Computed values

When a 3-layer stack of WSe2 in AbA BcB CaC stacking (sites lettered from the bottom, anions in capitals, doped by two symmetric gates, carriers at 300 K, atoms held fixed) is calculated with DFT-LDA (remark: not checked against measurements), the fraction of carriers in layer 1 from the bottom at an electron density of 1×10¹³ cm⁻² is 0.39, the fraction of carriers in layer 2 from the bottom at an electron density of 1×10¹³ cm⁻² is 0.43, the fraction of carriers in layer 3 from the bottom at an electron density of 1×10¹³ cm⁻² is 0.18, the fraction of carriers in layer 1 from the bottom at an electron density of 3×10¹³ cm⁻² is 0.38, the fraction of carriers in layer 2 from the bottom at an electron density of 3×10¹³ cm⁻² is 0.40 and the fraction of carriers in layer 3 from the bottom at an electron density of 3×10¹³ cm⁻² is 0.21.
We ran rev-vdW-DF2 with spin-orbit coupling on a 3-layer stack of H-MoTe2 in AbA BcB AbA stacking (sites lettered from the bottom, anions in capitals, doped by two symmetric gates, carriers at 300 K, atoms held fixed) (remark: not checked against measurements) and found that its fraction of carriers in layer 1 from the bottom at an electron density of 1×10¹³ cm⁻² is 0.31, its fraction of carriers in layer 2 from the bottom at an electron density of 1×10¹³ cm⁻² is 0.38, its fraction of carriers in layer 3 from the bottom at an electron density of 1×10¹³ cm⁻² is 0.31, its fraction of carriers in layer 1 from the bottom at an electron density of 3×10¹³ cm⁻² is 0.33, its fraction of carriers in layer 2 from the bottom at an electron density of 3×10¹³ cm⁻² is 0.34 and its fraction of carriers in layer 3 from the bottom at an electron density of 3×10¹³ cm⁻² is 0.33.
When a van der Waals stack of 3 MoS$_{2}$ monolayers in AbA/BcB/AbA registry (sites lettered from the bottom, anions in capitals, doped by two symmetric gates, carriers at 300 K, atoms held fixed) is calculated with r2SCAN+rVV10 (remark: not checked against measurements), the fraction of carriers in layer 1 from the bottom at an electron density of 1×10¹³ cm⁻² is 0.44, the fraction of carriers in layer 2 from the bottom at an electron density of 1×10¹³ cm⁻² is 0.11, the fraction of carriers in layer 3 from the bottom at an electron density of 1×10¹³ cm⁻² is 0.44, the fraction of carriers in layer 1 from the bottom at an electron density of 3×10¹³ cm⁻² is 0.45, the fraction of carriers in layer 2 from the bottom at an electron density of 3×10¹³ cm⁻² is 0.10 and the fraction of carriers in layer 3 from the bottom at an electron density of 3×10¹³ cm⁻² is 0.45.
We ran DFT-LDA on a van der Waals stack of 3 WS$_{2}$ monolayers in AbA/BcB/AbA registry (sites lettered from the bottom, anions in capitals, doped by two symmetric gates, carriers at 300 K, atoms held fixed) (remark: not checked against measurements) and found that its fraction of carriers in layer 1 from the bottom at an electron density of 1×10¹³ cm⁻² is 0.32, its fraction of carriers in layer 2 from the bottom at an electron density of 1×10¹³ cm⁻² is 0.36, its fraction of carriers in layer 3 from the bottom at an electron density of 1×10¹³ cm⁻² is 0.32, its fraction of carriers in layer 1 from the bottom at an electron density of 3×10¹³ cm⁻² is 0.34, its fraction of carriers in layer 2 from the bottom at an electron density of 3×10¹³ cm⁻² is 0.33 and its fraction of carriers in layer 3 from the bottom at an electron density of 3×10¹³ cm⁻² is 0.34.